triclinic In<sub>4</sub>Hf<sub>2</sub>GeO<sub>12</sub> (P1) (constrained to the In<sub>4</sub>Hf<sub>2</sub>SnO<sub>12</sub> lattice) was studied in DFT (PBEsol) (remark: doubtful), where its harmonic average of the effective mass of holes over crystal directions equals 5.295 m₀.
Within r2SCAN+rVV10, rhombohedral CdLa<sub>2</sub>MnO<sub>6</sub> (R-3) (remark: doubtful) is found to have a harmonic average of the effective mass of holes over crystal directions of 2.920 m₀.
Within GLLB-SC, cubic KTaO<sub>3</sub> (biaxially strained by +1% in the (110) plane) (remark: doubtful) is found to have a harmonic average of the effective mass of holes over crystal directions of 1.544 m₀.
Within TASK, monoclinic SrPbSCl<sub>2</sub> (P2/m) is found to have a harmonic average of the effective mass of holes over crystal directions of 1.588 m₀.
C4H12F4O2Se2Sn2 (P-1) (at 1.5 GPa) was studied in r2SCAN+D3(BJ)-ATM, where its harmonic average of the effective mass of holes over crystal directions equals 1.975 m₀.
rhombohedral Mg<sub>2</sub>PbHg<sub>2</sub>Te<sub>5</sub> (R3m) was studied in r2SCAN meta-GGA, where its harmonic average of the effective mass of holes over crystal directions equals 0.144 m₀.
Within rev-vdW-DF2, monoclinic Sc<sub>2</sub>Bi<sub>2</sub>Sb<sub>2</sub>Te<sub>9</sub> (Cm) (at p = 1 GPa) is found to have a harmonic average of the effective mass of holes over crystal directions of 0.198 m₀.
Within mTASK, trigonal Sc<sub>2</sub>CF<sub>2</sub> (P-3m1) (remark: doubtful) is found to have a harmonic average of the effective mass of holes over crystal directions of 1.133 m₀.
Within HSE06 hybrid DFT, Na2CN2 (C2/m) (remark: doubtful) is found to have a harmonic average of the effective mass of holes over crystal directions of 2.024 m₀.
Within AM05, tetragonal ScHf<sub>2</sub>NbO<sub>8</sub> (I-4m2) (constrained to the AlHf<sub>2</sub>NbO<sub>8</sub> lattice) is found to have a harmonic average of the effective mass of holes over crystal directions of 2.898 m₀.
monoclinic CsK<sub>2</sub>Ag<sub>3</sub>C<sub>6</sub> (C2/m) was studied in r2SCAN meta-GGA, where its harmonic average of the effective mass of holes over crystal directions equals 0.988 m₀.
monoclinic C<sub>8</sub>H<sub>10</sub>P<sub>2</sub> (P2<sub>1</sub>/c) (at p = 1 GPa) was studied in r2SCAN+D3(BJ) (remark: doubtful), where its harmonic average of the effective mass of holes over crystal directions equals 2.946 m₀.
Within r2SCAN meta-GGA, CsTiSe2 (C2/c) (-2% biaxial strain in the (100) plane) (remark: doubtful) is found to have a harmonic average of the effective mass of holes over crystal directions of 4.221 m₀.
Within r2SCAN+D3(BJ), trigonal SnPt<sub>2</sub>S<sub>3</sub>Se<sub>3</sub> (P3m1) (under biaxial strain of -2.4% in the (0001) plane, other dimensions fixed) is found to have a harmonic average of the effective mass of holes over crystal directions of 1.309 m₀, a strain energy E<sub>s</sub> of 17.67 meV per atom and a mean biaxial stress (tension positive) of -5.822 GPa.
Within r2SCAN meta-GGA, monoclinic CuAgSbO<sub>3</sub> (Pc) (at p = 2.5 GPa) (remark: doubtful) is found to have a harmonic average of the effective mass of holes over crystal directions of 2.576 m₀.
trigonal CdTiSeO<sub>6</sub> (P-31c) (constrained to the CdTiTeO<sub>6</sub> lattice) was studied in r2SCAN meta-GGA, where its harmonic average of the effective mass of holes over crystal directions equals 1.841 m₀.
Within r2SCAN+rVV10, MgTiN2 (P3m1) (remark: doubtful) is found to have a harmonic average of the effective mass of holes over crystal directions of 0.520 m₀.
triclinic C<sub>18</sub>H<sub>10</sub>Cl<sub>2</sub> (P-1) (at p = 1 GPa) was studied in r2SCAN+D3(BJ), where its harmonic average of the effective mass of holes over crystal directions equals 2.756 m₀.
orthorhombic Mg<sub>2</sub>La<sub>3</sub>YO<sub>8</sub> (Amm2) was studied in LAK (remark: doubtful), where its harmonic average of the effective mass of holes over crystal directions equals 1.994 m₀.
Within LAK, tetragonal CO<sub>2</sub> (P4<sub>2</sub>/mnm) (remark: doubtful) is found to have a harmonic average of the effective mass of holes over crystal directions of 2.948 m₀.
triclinic C<sub>22</sub>H<sub>24</sub>S<sub>2</sub> (P-1) (at p = 0.5 GPa) was studied in DFT-LDA (remark: doubtful), where its harmonic average of the effective mass of holes over crystal directions equals 3.444 m₀.
orthorhombic AgAuGa<sub>2</sub>S<sub>4</sub> (P222<sub>1</sub>) was studied in DFT (PBEsol), where its harmonic average of the effective mass of holes over crystal directions equals 0.214 m₀.
Within DFT-LDA, triclinic C<sub>20</sub>H<sub>20</sub>S<sub>2</sub> (P-1) (at p = 1 GPa) (remark: doubtful) is found to have a harmonic average of the effective mass of holes over crystal directions of 2.839 m₀.
Within DFT-LDA, triclinic C<sub>8</sub>H<sub>12</sub>S<sub>4</sub> (P-1) (at p = 1.5 GPa) is found to have a harmonic average of the effective mass of holes over crystal directions of 1.957 m₀.
triclinic ScPS<sub>4</sub> (P-1) (biaxially strained by -0.75% in the (001) plane) was studied in r2SCAN+D3(BJ), where its harmonic average of the effective mass of holes over crystal directions equals 1.231 m₀, its strain energy E<sub>s</sub> equals 0.738 meV per atom and its mean biaxial stress (tension positive) equals -0.647 GPa.
Within DFT (PBEsol), orthorhombic PbCd<sub>4</sub>Se<sub>5</sub> (Imm2) (ε_[001] = -3%, uniaxial) (remark: doubtful) is found to have a harmonic average of the effective mass of holes over crystal directions of 3.194 m₀.
rhombohedral Hf<sub>3</sub>ZrS<sub>8</sub> (R-3m) (ε_[1-100] = +2.4%, uniaxial) was studied in rev-vdW-DF2, where its harmonic average of the effective mass of holes over crystal directions equals 0.791 m₀, its strain energy E<sub>s</sub> equals 5.015 meV per atom and its uniaxial normal stress (compression negative) equals 3.029 GPa.
Within LAK, cubic Ti<sub>4</sub>Rh<sub>4</sub>Sb<sub>3</sub>As (P-43m) is found to have a harmonic average of the effective mass of holes over crystal directions of 0.609 m₀.
Within rev-vdW-DF2, rhombohedral Ge<sub>3</sub>Bi<sub>2</sub>Te<sub>6</sub> (R-3m) ([1-100]–[0001] shear strain: +3.6%) is found to have a harmonic average of the effective mass of holes over crystal directions of 0.100 m₀, a strain energy E<sub>s</sub> of 3.017 meV per atom and a τ of 0.663 GPa.
Within r2SCAN+D3(BJ), monoclinic C<sub>2</sub>H<sub>6</sub>Hg (P2<sub>1</sub>/c) (remark: doubtful) is found to have a harmonic average of the effective mass of holes over crystal directions of 2.135 m₀.
tetragonal CaPdCl<sub>4</sub> (I4/mcm) was studied in r2SCAN meta-GGA, where its harmonic average of the effective mass of holes over crystal directions equals 2.111 m₀.
Within DFT-LDA, orthorhombic BaCaMg<sub>4</sub>As<sub>4</sub> (Cmme) (remark: doubtful) is found to have a harmonic average of the effective mass of holes over crystal directions of 0.426 m₀.